Compound & Space group & Functional & Remark & Mixing energy relative to ScHf4AlN2 and ScZr4AlN2 in the P-6m2 structure [meV/atom] \\
\hline
ScHf2Zr2AlN2 & #156 & DFT-PBE & doubtful: it includes the strain energy of another functional's geometry & -8.140 \\